Task: estimate the DFT-HSE06 result for a Ga vacancy near the interface of an Al2SiO5 layer on a GaN(0001) substrate (3.5-Å depth in GaN relative to interface 1, (0001) (Ga-polar) GaN face adjoining Al2SiO5, bonded to 4 N atoms) (remark: one site in one model; a metastable level; this method missed its lab check).
Answer: vertical level above valence band of GaN (charge 0 to -1) 2.00 eV, relaxation energy after the vertical transition (charge 0 to -1) 0.47 eV, vertical level above valence band of GaN (charge -1 to 0) 0.88 eV, relaxation energy after the vertical transition (charge -1 to 0) 0.66 eV and mass-weighted displacement ΔQ between the charge states (0/-1) 3.2 amu^½ Å